Computed values

## CH₃NH₂* → CH₃NH* + H* on Al/Ni-terminated NiAl(110)
r2SCAN+rVV10//rev-vdW-DF2 results
remark: the same calculation in rev-vdW-DF2 missed its lab check
activation energy from the adsorbed reactant: 1.17 eV
ETS relative to the gas-phase reactant: -0.02 eV

## 180°-twisted PtS₂ bilayer with AbC AcB stacking, sites labeled bottom to top, uppercase for anions, carriers induced equally by top and bottom gates, Fermi-Dirac occupations at 300 K, frozen geometry
rev-vdW-DF2 with spin-orbit coupling results
remark: not checked against measurements
carrier density in layer 1 from the bottom normalized to the total of 3×10¹³ holes/cm²: 0.55
carrier density in layer 2 from the bottom normalized to the total of 3×10¹³ holes/cm²: 0.45
carrier density in layer 1 from the bottom normalized to the total of 1×10¹³ holes/cm²: 0.55
carrier density in layer 2 from the bottom normalized to the total of 1×10¹³ holes/cm²: 0.45
carrier density in layer 1 from the bottom normalized to the total of 0.3×10¹³ holes/cm²: 0.56
carrier density in layer 2 from the bottom normalized to the total of 0.3×10¹³ holes/cm²: 0.44

## CF₃(ads) on clean Ru(0001), molecular adsorbate, areal density 0.99 nm⁻²
vdW-DF2 results
remark: the same calculation in r2SCAN+rVV10 missed its lab check
adsorption energy E_ads (negative = exothermic): -2.06 eV

## amorphous indium gallium zinc oxide with an atomic ratio of In:Ga:Zn = 2:1:1, O atom (bonded to 1 In and 2 Ga at 1.84 to 2.15 Å), quenched, defect-free, sample ID 6
r2SCAN with semicore states results
remark: such values missed their lab check; a learned potential made the glass
¹⁷O QCC (C_Q): 5.00 MHz